First-principles data

Calculations on N_O–N_O in monoclinic hafnium oxide (on the O site with 3 Hf neighbours at a mean 2.08 Å and the O site with 3 Hf neighbours at a mean 2.08 Å, net spin 1 μB at charge +3 and 2 μB at charge +2, in a metastable form at charge +3) with HSE06 + one-dimensional multiphonon theory (remark: it has rearranged away from the named sites; the spin is unsure; other routes probably dominate; such values missed their lab check badly, and real capture can be far faster) yield a direct multiphonon capture cross-section at 300 K (electron capture at charge +3) of 2.8e-24 cm², a direct multiphonon capture cross-section at 450 K (electron capture at charge +3) of 1.1e-22 cm², a direct multiphonon capture coefficient at 300 K (electron capture at charge +3) of 2.7e-17 cm³/s and an activation energy of the capture cross-section near 300 K (electron capture at charge +3) of 0.20 eV.